r2SCAN gives a neutral N vacancy in Li3CoN2 [Ibam] (N-rich) a defect formation energy of 1.48 eV.

r2SCAN predicts that a v_Ga^0 center in Mo2GaB2 [Pmmn] (in the gallium-rich limit) has a defect formation energy of 0.14 eV.

r²SCAN+U gives a v_O^0 center in Sc2WO6 [P2/c] (in the oxygen-rich limit) a defect formation energy of 4.90 eV.

r²SCAN+rVV10 predicts that a neutral S vacancy in Sr3Zn2As2S2 [R-3m] (S-rich) has a defect formation energy of 5.36 eV.

HSE06 predicts that a v_O^0 center in RbTaTeO6 [Imma] (in the oxygen-rich limit) has a defect formation energy of 2.38 eV.

r2SCAN predicts that a neutral Ni vacancy in Hf3NiPt2 [Pnma] (Ni-rich) has a defect formation energy of 2.28 eV.

r2SCAN predicts that a neutral Mg vacancy in BaMgSi [P4/nmm] (Mg-rich) has a defect formation energy of 2.06 eV.

r2SCAN predicts that a v_Cu^0 center in Cu8Ni4Fe3AlS16 [I-42m] (in the copper-rich limit) has a defect formation energy of 1.37 eV.

r2SCAN predicts that a neutral Ag vacancy in Y4Ir2CuAg [P4/mmm] (Ag-rich) has a defect formation energy of 0.25 eV.

r²SCAN+U gives a Va_V^0 center in SrV2O(PO4)2 [Pnma] (in the vanadium-rich limit) a defect formation energy of 4.50 eV.

r²SCAN+rVV10 gives a v_In^0 center in InSn2Bi [Pmmn] (in the indium-rich limit) a defect formation energy of 0.55 eV.

r2SCAN gives a neutral O vacancy in Sr2AlNbO6 [Fm-3m] (O-rich) a defect formation energy of 6.89 eV.

r²SCAN+U predicts that a neutral Ni vacancy in Ni11Mn2O13 [P-1] (Ni-rich) has a defect formation energy of 1.67 eV.

r2SCAN predicts that a v_O^0 center in Ba2HfZrO6 [Fm-3m] (in the oxygen-rich limit) has a defect formation energy of 7.06 eV.

r2SCAN predicts that a v_Ti^0 center in Zr3Ti6SbO20 [P2] (in the titanium-rich limit) has a defect formation energy of 7.00 eV.

r2SCAN predicts that a neutral N vacancy in Li13W15N28 [P-3] (N-rich) has a defect formation energy of 0.79 eV.

r2SCAN gives a neutral N vacancy in Hf2IrN2 [I4/mmm] (N-rich) a defect formation energy of 3.46 eV.

r²SCAN+rVV10 predicts that a v_Te^0 center in Sr6Mg2Sb2Te5 [R-3m] (in the tellurium-rich limit) has a defect formation energy of 4.61 eV.

r²SCAN+rVV10 gives a Va_O^0 center in lanthanum vanadate [I41/a] (in the oxygen-rich limit) a defect formation energy of 5.21 eV.

r2SCAN predicts that a v_Ni^0 center in NiPt5 [Cmmm] (in the nickel-rich limit) has a defect formation energy of 0.93 eV.

r2SCAN gives a neutral Cd vacancy in KCdAs [P4/nmm] (Cd-rich) a defect formation energy of 1.59 eV.

r2SCAN gives a v_N^0 center in Hf12Mo4N15 [P4/mmm] (in the nitrogen-rich limit) a defect formation energy of 0.74 eV.

r2SCAN predicts that a neutral Co vacancy in Tc5CoIr2 [Amm2] (Co-rich) has a defect formation energy of 2.43 eV.

r2SCAN predicts that a v_Ti^0 center in MgTi4Ni5Pd10 [P4/m] (in the titanium-rich limit) has a defect formation energy of 3.70 eV.

r²SCAN+rVV10 predicts that a v_Te^0 center in Sr5Ge2Te2 [Cmce] (in the tellurium-rich limit) has a defect formation energy of 4.56 eV.

r2SCAN gives a Va_N^0 center in Mn15FeV4N20 [P-4] (in the nitrogen-rich limit) a defect formation energy of 1.67 eV.

r²SCAN+rVV10 predicts that a neutral I vacancy in CaMgBiI [P-3m1] (I-rich) has a defect formation energy of 3.68 eV.

r2SCAN gives a v_Cu^0 center in Cu3ZnGa2Si5AsP12 [I-4] (in the copper-rich limit) a defect formation energy of 1.66 eV.

r²SCAN+rVV10 gives a neutral Te vacancy in KSr7Bi3Te3 [R3] (Te-rich) a defect formation energy of 4.57 eV.

r2SCAN predicts that a v_N^0 center in Ti2ON2 [P1] (in the nitrogen-rich limit) has a defect formation energy of 1.97 eV.

r²SCAN+rVV10 predicts that a v_Al^0 center in GaAlTe2 [P63mc] (in the aluminum-rich limit) has a defect formation energy of 1.71 eV.

r2SCAN gives a v_Se^0 center in Li2Mo3Se4 [P-1] (in the selenium-rich limit) a defect formation energy of 3.35 eV.